Simulation summary

We ran GGA-PBEsol on a cadmium substitutional on indium in Ca3Pt8In (R3m) (substitution level 1/4) and found that its energy of substitution is 0.2 eV.

We ran r2SCAN+D3(BJ) on Nb2TiSe6 (C2/m) and found that its E_f is -1.1 eV per atom.

We ran HISS on Ni4Zn (R-3m) (remark: doubtful: the cells may be in different spin or electronic states, so their differences needn't come from the stated change) and found that its density of states within about 0.2 eV of the Fermi energy is 0.240 states/eV per atom, its DOS spin polarization near EF is -15.80 % and its maximum site-projected spin moment is 1.136 μB.

When the (1 1 0) surface of Ag2SiAs2 (I-42d) (d_slab = 14.4 Å) is calculated with HSE, the IP is 5.2 eV.

We ran r2SCAN+rVV10 on a nickel substitutional on chromium in CrSbSe3 (chromium antimony triselenide) (Pnma) (substitution level 1/8) and found that its total magnetization of the cell is 22 μB and its maximum site-projected spin moment is 3.065 μB.

We ran r²SCAN on the (100) surface of FePt (C2/m) (13.0 Å film) and found that its E_surf is 1.8 J/m2.

We ran TM on Ag3Pd2Sn (C2) and found that its density of states within about 0.4 eV of the Fermi energy is 0.360 states/eV per atom.

When the (1 1 0) surface of Pt3AuZn4 (P4/mmm) (d_slab = 8.1 Å) is calculated with r²SCAN, the work function is 4.8 eV.

When La8SbPTe6 (C2/m) is calculated with HSE, the computed band gap Eg is 0.0 eV.

We ran MS-B86bl on the (1 0 0) surface of CaLa2Pt2 (P4/mbm) (d_slab = 4.0 Å) (remark: doubtful: it includes the strain energy of another functional's geometry) and found that its E_surf is 0.9 J/m2.

When an aluminum substitutional on silicon (next to 4 Hf, 4 Nb and 1 Zr) in ordered Hf0.5Zr0.5NbSi (I4mm) (substitution level 1/10) is calculated with GGA-PBEsol, the energy of substitution is 1.5 eV.

We ran MACE-MPA-0 (machine-learned potential) on Au4Ag3Sn2 (C2/m) and found that its V/N is 19 Å^3/atom.